DFT results

Task: estimate the GAM result for a freestanding sheet of H$_3$CdSI$_3$ (space group P1) (4 layers).
Answer: harmonic average of the effective mass of holes over crystal directions 1.496 m₀

Q: What does r2SCAN meta-GGA give for Cs$_6$RbKAu$_4$P$_4$ (space group Cm)?
A: The harmonic average of the effective mass of holes over crystal directions is 1.129 m₀ and the formation energy referenced to the Pm phases of Cs$_3$KAu$_2$P$_2$ and Cs$_3$RbAu$_2$P$_2$ is -0.263 meV per atom.